Computed values

LDA predicts that the Ca-Ag-Pd-Al compound Ca2AgPd3Al4 in P-4m2 (remark: doubtful: it includes the strain energy of another functional's geometry) has an E_form of -0.66 eV per atom.

r2SCAN gives BaPb2 in P-3m1 an E_form of -0.66 eV per atom.

MACE-MPA-0 (machine-learned potential) gives In2SnO (indium tin oxide) in P63/mmc an E_form of -0.51 eV per atom.

rev-vdW-DF2 predicts that TiZr3SSe7 in P3m1 (remark: doubtful: it includes the strain energy of another functional's geometry) has an E_form of -1.34 eV per atom.